{"compound": "face-centered cubic Ti(001) slab", "system": "thickness t = 4.1 Å", "method": "GGA-PBEsol", "vacuum work function [eV]": 4.1, "expt.": "Ti (P63/mmc): work function 4.33 eV (approximate)"}
{"compound": "AlGa₂BN₂As₂", "space_group": "Pm, #6", "method": "GGA-PBEsol", "calculated density [g cm⁻³]": 5.055, "avg. NN distance rNN [Å]": 1.888, "average distance from Al to the nearest atom [Å]": 1.863, "average distance from B to the nearest atom [Å]": 1.562}